DFT results

compound & space group & functional & remark & m$_h$* (harmonic average over directions) [m0] \\
\hline
Y$_4$N$_2$O$_3$ & C2/m, No. 12 & DFT (r2SCAN) & doubtful & 1.862 \\
Rb$_2$PdH$_6$ & Fm-3m, No. 225 & DFT (r2SCAN) & doubtful & 4.013 \\